HISS predicts that a neutral Se vacancy (next to 3 Ni) in a sheet of IrNi3Se8 (36-atom cell) (remark: doubtful) has a vacuum work function of 5.9 eV.

r2SCAN gives the (110) surface of Ti6C3O2 (space group C2/m) (4.3 Å film) a vacuum work function of 3.2 eV.

rev-vdW-DF2 gives a (110) thin film of NbRu₃Ti₂ (about 9 Å thick ({110} on the underlying cubic axes)) a vacuum work function of 4.8 eV.

optB88-vdW predicts that the (010) face of La₃NSeTe (space group P2₁/m) (8.4 Å film) has a vacuum work function of 3.0 eV.

LDA predicts that a (100) thin film of tin monoarsenide (about 8 Å thick, with Pb for the outermost Sn) has a vacuum work function of 4.4 eV.

PBEsol predicts that the (101̄0) face of tristrontium diphosphide (space group P3̄m1) (8.8 Å film) (remark: doubtful) has a vacuum work function of 3.5 eV.

HSE06 gives the (001) face of CaGa₂Ru (space group Pnma) (8.8 Å film) a vacuum work function of 3.1 eV.

r2SCAN predicts that the (010) face of As₄CuPdSr₂ (space group Amm2) (11.0 Å film) has a vacuum work function of 3.7 eV.

r2SCAN gives the (110) face of FePdPt₄ (space group P4/mmm) (7.7 Å film) a vacuum work function of 5.2 eV.

r2SCAN+SOC gives the (101̄0) face of IrLi₂Si₃ (space group P6₃/mmc) (4.3 Å film) a vacuum work function of 4.0 eV.

optB88-vdW predicts that the (101̄1) face of Co₃Cu₂ (space group R3̄m) (6.4 Å film) has a vacuum work function of 4.6 eV.

HSE06 predicts that the (101) surface of LaTi2Ga4 (space group I4/mmm) (12.7 Å film) has a vacuum work function of 4.4 eV.